Calculated properties

r2SCAN+rVV10 run on bare Ru(0001), surface Ru atom (bonded to 9 Ru, and to N of the adsorbate; 0.2 Å above the adsorbate-free surface's top heavy atom) beside the adsorbed product of the step SiH3(NiPr2) → SiH3* + NiPr2*, coverage 0.99 per nm² (remark: the product may have lower forms) finished: shortest Ru–Ru bond length = 2.66 Å, max. Ru-Ru bond distance = 2.76 Å, Ru–N(ads) bond length = 1.98 Å